1. TaCl5 on fluorinated wurtzite ZnO(10-10) with 11.9 F/nm², coverage 0.75 × 10¹⁴ cm⁻², molecular state: RPBE-D3//r2SCAN+rVV10 (remark: not checked against measurements; the surface is metastable, as it has a lower form; at best metastable, as a reacted form is lower in r2SCAN+rVV10; a bond of the surface opens) Ead (negative values indicate attraction to the surface) -1.03 eV